Relaxed structures from a DFT study of interstitial F in ZrO2 (P21/c)

They can include metastable forms, forms that only their symmetry keeps from distorting, and reference structures, such as a clean host or a free molecule. Many lattices were held, and may come from another functional. Learned potentials proposed many of the starting structures, and made any amorphous part.

A supercell with the defect (1 F, 48 O and 24 Zr atoms, charge -1), relaxed in r2SCAN:
73
Lattice="-6.0151 5.2249 5.2704 -6.0151 -5.2249 5.2704 3.43 0 10.5114" pbc="T T T"
O -3.519 0.878 3.45
Zr -1.795 -0.214 3.78
Zr -4.672 -2.875 4.126
O -2.84 -1.988 4.235
Zr -4.709 2.4 4.175
O -0.99 1.345 5.094
O -5.737 -1.287 5.391
O -0.545 -1.301 5.355
O -5.798 3.965 5.373
F -2.734 -0.175 5.739
O -3.921 -3.536 6.005
O -4.041 1.877 6.148
Zr -2.275 -2.322 6.318
Zr -2.212 2.834 6.363
Zr -5.019 0.178 6.818
Zr 0.023 0.226 6.751
O -3.677 -1.315 7.477
O -6.683 -3.891 7.768
O -6.654 1.308 7.77
O -1.545 1.352 7.757
O -6.272 -1.342 8.034
O -1.096 -1.302 7.988
O -6.2 3.877 8.008
O -4.328 -4.3 8.678
O -9.567 0.764 8.712
O -4.299 0.898 8.673
O 0.784 0.879 8.69
Zr -2.638 -0.27 9.04
Zr -7.792 -0.223 9.013
Zr 2.505 -0.228 8.981
Zr -5.494 -2.792 9.409
Zr -5.556 2.389 9.408
O -8.961 -1.777 9.708
O -3.811 3.499 9.7
O -3.884 -1.611 9.939
O -7.105 1.26 10.403
O -1.955 1.264 10.408
O -1.475 -1.279 10.647
O -6.656 -1.25 10.667
O -4.74 -3.528 11.347
O -4.76 1.695 11.31
O 0.359 1.747 11.331
Zr -3.067 2.827 11.618
Zr -3.068 -2.377 11.682
Zr -0.81 0.227 12.048
Zr -11.145 0.221 12.054
Zr -5.991 0.235 12.055
O -9.382 -0.841 12.338
O 0.927 -0.84 12.316
O -4.282 -0.899 12.43
O -4.273 4.32 12.351
O -2.4 -3.902 13.038
O -2.411 1.334 13.03
O -7.546 1.389 13.014
O -7.077 -1.335 13.287
O -1.911 -1.344 13.277
O -1.938 3.865 13.26
O -5.231 0.89 13.986
Zr -8.646 -0.207 14.254
Zr -3.491 -0.221 14.28
Zr -6.412 -2.835 14.68
Zr -6.417 2.401 14.676
O -4.675 -1.739 14.989
O -4.69 3.485 14.981
O -2.85 -3.964 15.657
O -7.981 1.277 15.659
O -2.841 1.262 15.66
O -7.506 -1.275 15.904
O -5.666 1.751 16.622
Zr -3.912 -2.395 16.892
Zr -3.918 2.824 16.907
Zr -6.835 0.2 17.301
O -5.115 -0.879 17.576

A supercell with the defect (1 F, 48 O and 24 Zr atoms, charge -1), relaxed in HSE06:
73
Lattice="-6.0151 5.2249 5.2704 -6.0151 -5.2249 5.2704 3.43 0 10.5114" pbc="T T T"
O -3.51 0.892 3.436
Zr -1.802 -0.22 3.783
Zr -4.673 -2.88 4.131
Zr -4.704 2.398 4.181
O -2.856 -1.981 4.258
O -0.978 1.343 5.088
O -5.754 -1.286 5.399
O -0.547 -1.31 5.36
O -5.81 3.962 5.382
F -2.7 -0.172 5.733
O -3.917 -3.544 6
O -4.032 1.859 6.131
Zr -2.28 -2.317 6.316
Zr -2.215 2.839 6.365
Zr -5.032 0.185 6.822
Zr 0.026 0.228 6.752
O -3.673 -1.29 7.464
O -6.672 -3.891 7.76
O -6.65 1.311 7.766
O -1.528 1.359 7.75
O -6.279 -1.344 8.044
O -1.107 -1.298 7.996
O -6.214 3.877 8.014
O -4.321 -4.293 8.664
O -9.555 0.783 8.695
O -4.296 0.91 8.659
O 0.797 0.898 8.669
Zr -2.649 -0.27 9.036
Zr -7.794 -0.227 9.014
Zr 2.501 -0.232 8.979
Zr -5.492 -2.8 9.411
Zr -5.553 2.391 9.413
O -8.972 -1.759 9.729
O -3.818 3.512 9.718
O -3.887 -1.612 9.935
O -7.092 1.258 10.395
O -1.944 1.265 10.399
O -6.669 -1.251 10.677
O -1.49 -1.279 10.653
O -4.727 -3.546 11.326
O -4.75 1.68 11.293
O 0.37 1.727 11.311
Zr -3.071 2.828 11.618
Zr -3.074 -2.376 11.678
Zr -0.808 0.228 12.05
Zr -11.141 0.222 12.058
Zr -5.988 0.24 12.055
O 0.912 -0.86 12.339
O -9.393 -0.858 12.359
O -4.291 -0.915 12.439
O -4.283 4.303 12.369
O -2.389 -3.903 13.029
O -2.398 1.333 13.022
O -7.534 1.39 13.007
O -7.088 -1.329 13.297
O -1.926 -1.346 13.284
O -1.95 3.865 13.271
O -5.219 0.91 13.963
Zr -8.65 -0.21 14.256
Zr -3.496 -0.222 14.275
Zr -6.407 -2.836 14.682
Zr -6.414 2.399 14.677
O -4.686 -1.72 15.008
O -4.703 3.506 15.001
O -2.839 -3.966 15.651
O -7.966 1.275 15.651
O -2.834 1.263 15.652
O -7.516 -1.277 15.915
O -5.654 1.732 16.6
Zr -3.916 -2.394 16.892
Zr -3.924 2.829 16.904
Zr -6.83 0.202 17.303
O -5.125 -0.9 17.599

A supercell with the defect (1 F, 48 O and 24 Zr atoms, charge -1), relaxed in PBEsol:
73
Lattice="-6.0151 5.2249 5.2704 -6.0151 -5.2249 5.2704 3.43 0 10.5114" pbc="T T T"
O -3.511 0.882 3.446
Zr -1.788 -0.22 3.781
Zr -4.674 -2.881 4.128
O -2.848 -1.984 4.243
Zr -4.712 2.39 4.174
O -0.986 1.347 5.096
O -5.746 -1.285 5.393
O -0.534 -1.305 5.353
O -5.8 3.963 5.375
F -2.692 -0.179 5.737
O -3.92 -3.533 6.008
O -4.029 1.859 6.137
Zr -2.275 -2.308 6.315
Zr -2.211 2.841 6.364
Zr -5.041 0.19 6.824
Zr 0.019 0.233 6.752
O -3.677 -1.291 7.465
O -6.68 -3.89 7.768
O -6.657 1.31 7.771
O -1.54 1.356 7.76
O -6.274 -1.345 8.037
O -1.1 -1.301 7.989
O -6.203 3.876 8.007
O -4.325 -4.301 8.673
O -9.561 0.771 8.706
O -4.299 0.904 8.672
O 0.791 0.886 8.681
Zr -2.64 -0.274 9.037
Zr -7.793 -0.232 9.015
Zr 2.507 -0.233 8.979
Zr -5.495 -2.802 9.412
Zr -5.561 2.383 9.411
O -8.968 -1.772 9.716
O -3.814 3.5 9.705
O -3.883 -1.618 9.931
O -7.106 1.26 10.403
O -1.953 1.263 10.409
O -1.479 -1.278 10.649
O -6.66 -1.249 10.669
O -4.734 -3.533 11.341
O -4.757 1.691 11.305
O 0.366 1.739 11.324
Zr -3.068 2.833 11.617
Zr -3.066 -2.371 11.681
Zr -0.812 0.233 12.05
Zr -11.148 0.227 12.054
Zr -5.996 0.244 12.056
O -9.39 -0.848 12.344
O 0.918 -0.849 12.327
O -4.285 -0.902 12.429
O -4.278 4.317 12.356
O -2.397 -3.902 13.036
O -2.407 1.334 13.031
O -7.544 1.391 13.014
O -7.08 -1.334 13.287
O -1.915 -1.345 13.28
O -1.94 3.864 13.262
O -5.225 0.896 13.978
Zr -8.646 -0.215 14.255
Zr -3.491 -0.228 14.279
Zr -6.415 -2.842 14.681
Zr -6.422 2.393 14.676
O -4.682 -1.733 14.994
O -4.697 3.493 14.989
O -2.847 -3.967 15.656
O -7.978 1.274 15.659
O -2.841 1.261 15.662
O -7.508 -1.275 15.906
O -5.66 1.744 16.612
Zr -3.91 -2.389 16.892
Zr -3.92 2.835 16.904
Zr -6.837 0.206 17.3
O -5.12 -0.886 17.584

A supercell with the defect (1 F, 48 O and 24 Zr atoms, charge -1), relaxed in RPBE:
73
Lattice="-6.0151 5.2249 5.2704 -6.0151 -5.2249 5.2704 3.43 0 10.5114" pbc="T T T"
O -3.529 0.868 3.454
Zr -1.793 -0.215 3.769
Zr -4.67 -2.874 4.124
O -2.821 -2.008 4.197
Zr -4.713 2.397 4.174
O -0.997 1.342 5.097
O -0.54 -1.293 5.35
O -5.724 -1.288 5.388
O -5.786 3.968 5.368
F -2.771 -0.181 5.723
O -3.922 -3.526 6.011
O -4.052 1.895 6.169
Zr -2.269 -2.323 6.313
Zr -2.21 2.834 6.363
Zr -5.02 0.178 6.822
Zr 0.025 0.229 6.751
O -3.678 -1.328 7.485
O -6.691 -3.888 7.772
O -6.664 1.309 7.777
O -1.559 1.347 7.76
O -6.267 -1.343 8.033
O -1.083 -1.309 7.98
O -6.188 3.877 8.002
O -4.334 -4.311 8.696
O -9.587 0.735 8.735
O -4.305 0.888 8.69
O 0.767 0.85 8.72
Zr -2.63 -0.276 9.037
Zr -7.793 -0.224 9.015
Zr 2.511 -0.231 8.984
Zr -5.495 -2.792 9.413
Zr -5.558 2.386 9.407
O -8.947 -1.803 9.684
O -3.802 3.486 9.68
O -3.882 -1.613 9.94
O -7.116 1.259 10.409
O -1.967 1.264 10.412
O -1.461 -1.274 10.639
O -6.648 -1.247 10.665
O -4.772 1.714 11.333
O -4.752 -3.507 11.376
O 0.342 1.777 11.355
Zr -3.064 2.831 11.617
Zr -3.061 -2.371 11.686
Zr -0.814 0.234 12.045
Zr -11.146 0.224 12.052
Zr -5.992 0.236 12.059
O -9.367 -0.82 12.315
O 0.944 -0.812 12.283
O -4.258 4.341 12.33
O -4.27 -0.879 12.418
O -2.413 -3.899 13.045
O -2.428 1.338 13.037
O -7.555 1.39 13.018
O -7.067 -1.343 13.281
O -1.895 -1.341 13.272
O -1.925 3.861 13.253
O -5.25 0.86 14.02
Zr -8.641 -0.209 14.253
Zr -3.488 -0.225 14.285
Zr -6.413 -2.839 14.68
Zr -6.418 2.398 14.677
O -4.658 -1.767 14.965
O -4.67 3.455 14.955
O -2.86 -3.966 15.664
O -7.995 1.279 15.664
O -2.85 1.256 15.671
O -7.495 -1.269 15.896
O -5.684 1.781 16.652
Zr -3.91 -2.392 16.893
Zr -3.916 2.825 16.908
Zr -6.839 0.205 17.299
O -5.098 -0.847 17.546
